Simulation summary

Nb₂S₃O [Pm] was studied in HSE06+D3(BJ) (remark: doubtful: the cell and its end members may not have kept one structure), where its alloy formation enthalpy from the R3m parent compounds NbO₂ and NbS₂ equals -2.168 meV per atom. Nb₂SO₃ [Pm] was studied in rVV10 (remark: doubtful: the cell and its end members may not have kept one structure), where its alloy formation enthalpy from the R3m parent compounds NbO₂ and NbS₂ equals 23.82 meV per atom.